Calculated properties

## rhombohedral Zr2MnOs3 (space group R-3m)
DFT (r2SCAN) results
resistivity × MFP, worst axis: 15.2 ×10⁻¹⁶ Ω m²
spin polarization of the current: -5 %

## Hf2RuAl3 (space group R-3m)
DFT (r2SCAN) results
resistivity × MFP, worst axis: 13.5 ×10⁻¹⁶ Ω m²